First-principles data

According to r²SCAN+U, CsMn(NO$_2$)$_3$ (space group R3, No. 146) has a magnetization M of 0.0 Bohr magnetons per atom.
According to r²SCAN+U, TlCrMo$_2$O$_8$ (space group Pnma, No. 62) has a magnetization M of 0.0 Bohr magnetons per atom.
According to r²SCAN+U, Mn$_6$O$_5$F$_7$ (space group P1, No. 1) has a magnetization M of 0.0 Bohr magnetons per atom.
According to DFT (r2SCAN), Li$_2$PaGeSe$_4$ (space group P2/m, No. 10) has a magnetization M of 0.1 Bohr magnetons per atom.